Computed values

methylated amorphous SiO2 with 2.8 × 10¹⁴ Si-CH3/cm² and 1.4 × 10¹⁴ OH/cm² (SiOCH model), reaction Ru(tmm)(CO)3 → Ru(tmm)(CO)2* + CO (Ru(tmm)(CO)3 = tricarbonyl(trimethylenemethane)ruthenium) at a full inhibitor layer of 1,3-dimethylimidazol-2-ylidene (bound by IMe + H* → C5H9N2*; 0.7 per nm²), 1.45 nm² periodic slab, gas held at 10 Pa; transition-state theory on r²SCAN+rVV10 (remark: not checked against measurements; an unconfirmed saddle; one patch of a glass that a learned potential made; the slab may have a lower form; with estimated vibrations); log10(net TOF / s⁻¹) at 150 °C, without competing reactions -14.8; log10(net TOF / s⁻¹) at 250 °C, without competing reactions -12.1; log10(net TOF / s⁻¹) at 350 °C, without competing reactions -10.2